{"compound": "amorphous In-Ga-Zn-O (In:Ga:Zn = 4:1:1)", "system": "O atom (bonded to 3 In and 1 Ga; 2.63 Å from the defect) at interstitial H (charge +1; as a hydroxyl; nearest metals Zn at 2.4 Å, In at 2.5 Å, In at 2.6 Å, In at 2.7 Å and In at 2.7 Å)", "method": "HSE06 on r2SCAN geometries", "remark": "such values missed their lab check; a learned potential made the glass", "quadrupole coupling C_Q of ¹⁷O [MHz]": 2.86}
{"compound": "NiAl", "space_group": "Pm-3m", "system": "neutral Al vacancy", "method": "r2SCAN", "remark": "not checked against measurements; the vacancy reconstructs", "formation energy (against bulk Al) [eV]": 2.30}
{"compound": "GeH4 + SiH2Cl2 → GeH3Cl + SiH3Cl ligand-exchange transition state in the gas phase", "system": "singlet PES", "method": "ωB97X-D3(BJ)", "Si-H distance (forming bond) [Å]": 1.56, "Si-H Mayer bond order (forming bond)": 0.56}
{"compound": "Sr–Ba pair (neutral atoms, isolated)", "system": "head-on impact, CM-frame energies, lowest electronic state obtained", "method": "scalar-relativistic LDA", "remark": "not checked against measurements", "distance of closest approach (at 1 eV) [Å]": 2.751, "distance of closest approach (at 3 eV) [Å]": 2.340, "distance of closest approach (at 10 eV) [Å]": 1.966, "distance of closest approach (at 30 eV) [Å]": 1.634, "distance of closest approach (at 100 eV) [Å]": 1.277, "distance of closest approach (at 300 eV) [Å]": 0.972}
{"compound": "aqueous reaction H3PO4 + Al(OH)2(OAl(OH)2(H2O))(H2O) → P(O)(OH)2(OAl(OH)2(H2O)) + Al(OH)3(H2O)", "system": "purely implicit solvation in pure water, undissociated molecules at 1 M", "method": "ωB97M-V/C-PCM//B3LYP-D4", "remark": "checked against only a few measurements", "Gibbs energy of reaction at 25 °C [kJ/mol]": 3.6}
{"compound": "Al3Zr4", "space_group": "P6/mmm, #191", "system": "Zr vacancy, Zr 2d site", "method": "RPBE + dilute-defect thermodynamics", "remark": "not checked against measurements", "effective formation energy at low temperature (stoichiometric crystal) [eV]": 3.40}
{"compound": "gas-phase DI channel e⁻ + MoF3 → 2e⁻ + MoF2⁺ + F", "method": "ωB97M-V//ωB97X-D3(BJ)", "remark": "not checked against measurements", "thermochemical threshold energy at 0 K [eV]": 14.12}
{"compound": "MoO(NH3)Cl* dissociation to MoO(NH2)Cl* and H* on the Mo/N termination of β-Mo2N(001)", "method": "rev-vdW-DF2", "remark": "this method puts whole depositions too far uphill", "reaction energy (each species adsorbed separately) [eV]": -0.46}